First-principles data

## elementary step AlClI₃* + * → AlClI₂* + I* on Al₃Ti(110) with Al termination
harmonic transition-state theory on rev-vdW-DF2 results
remark: this method missed its lab check on barriers; further bonds break past the saddle
log10 of the reverse rate constant in s⁻¹ at 300 °C, per site at unit coverages: 5.8

## SiF₄* → SiF₃* + F* on Si-terminated tetragonal MoSi₂(112) with 14.5 F/nm² preadsorbed, 1.24 nm² of surface per periodic cell
harmonic transition-state theory on RPBE//rev-vdW-DF2 results
remark: the surface itself rearranges; the layer rearranges into a higher form than its reference, and a lower one may exist; an adsorbed state may be short-lived; the layer has a lower arrangement that the search missed; counts from the reactant's rearranged layer; the top may be too high, as its layer is in a higher form than the reactant's; may include a further rebuilding of the surface; only an estimate, as no saddle converged
log10 of the reverse rate constant in s⁻¹ at 300 °C, per site at unit coverages: -8.1

## AlH(CH₃)₂F* + IrF₅* → Al(CH₃)₂F* + IrHF₅* on IrAl(110) (Al/Ir termination)
harmonic transition-state theory on RPBE//rev-vdW-DF2 results
remark: a lower minimum than the products' lies just after the saddle; only an estimate, as no saddle converged
log10 of the reverse rate constant in s⁻¹ at 300 °C, per site at unit coverages: 12.8

## decomposition of surface-bound COH to OH* and a carbon adatom on Si-terminated C54 TiSi₂ (111)
harmonic transition-state theory on optB88-vdW//rev-vdW-DF2 results
remark: the same calculation in rev-vdW-DF2 missed its lab check on barriers; the surface itself rearranges
log10 of the reverse rate constant in s⁻¹ at 300 °C, per site at unit coverages: -3.2

## N₂H₄* + Cl* → NH₂NH* + HCl* on Cu(111)
harmonic transition-state theory on RPBE//rev-vdW-DF2 results
remark: a lower minimum than the products' lies just after the saddle
log10 of the reverse rate constant in s⁻¹ at 300 °C, per site at unit coverages: 10.7

## the reaction O3* → O2* + O* on Ir(111) precovered with 1.2 (MeCp) per nm², 1.61 nm² cell
harmonic transition-state theory on optB88-vdW//rev-vdW-DF2 results
remark: the same calculation in rev-vdW-DF2 missed its lab check on clean surfaces' barriers; no saddle, as the path falls straight to the products
log10 of the reverse rate constant in s⁻¹ at 300 °C, per site at unit coverages: -5.2
log10 of the reactive uptake coefficient at 300 °C, excluding site blocking by the layer: 0.0

## HCOOH(ads) → COOH(ads) + H(ads) on Ru(0001) at an O precoverage of 11.8 nm⁻², 1.02 nm² of surface per periodic cell
harmonic transition-state theory on RPBE//rev-vdW-DF2 results
log10 of the reverse rate constant in s⁻¹ at 300 °C, per site at unit coverages: 5.7
log10 of the reactive uptake coefficient at 300 °C, excluding site blocking by the layer: -18.0

## CN_ad → Cad + N_ad on Co/Si-terminated CoSi(100)
harmonic transition-state theory on r²SCAN+rVV10//rev-vdW-DF2 results
remark: the same calculation in rev-vdW-DF2 missed its lab check on barriers; the surface itself rearranges; the energy of spin polarization is rev-vdW-DF2's; the slab's lower magnetic state isn't used
log10 of the reverse rate constant in s⁻¹ at 300 °C, per site at unit coverages: 1.9